1. K2PtCl6-type Tl<sub>2</sub>ZrCl<sub>6</sub>: HSE06 calculated E<sub>g</sub> 4.5 eV
2. MgBe<sub>2</sub>Te<sub>3</sub> (No. 36): r²SCANh calculated direct gap E<sub>g</sub>^dir 3.51 eV, calculated SOC-corrected band gap 3.06 eV, crystallographic density D<sub>x</sub> 4.56 g/cc, E<sub>compound</sub> − E<sub>competing</sub> phases 35 meV atom⁻¹
3. Ba3InN (Pm-3m), (111) surface: r2SCAN surface energy σ 0.3 J m⁻²
4. In<sub>4</sub>As<sub>3</sub>P (No. 215), (100) surface plane: r2SCAN (remark: on (100), C next to In, H to In and P) DFT-r2SCAN reaction barrier for CH<sub>4</sub> dissociation from the adsorbed molecular precursor 1.91 eV, activation barrier E<sub>a</sub> for dissociative adsorption of CH<sub>4</sub>(g) calculated with the r2SCAN functional 1.786 eV, r2SCAN transition-state energy for CH<sub>4</sub> dissociation 1.79 eV